DFT results

compound  space group  functional  result
CoB2  Pnma  DFT-r2SCAN  D_calc 5.48 g cm⁻³; energy relative to the most stable decomposition products 260 meV atom⁻¹; cohesive energy 5.60 eV atom⁻¹; DOS at EF 0.39 per eV per atom
In2Te5  I4/m  r2SCAN+rVV10  incompressibility 22 GPa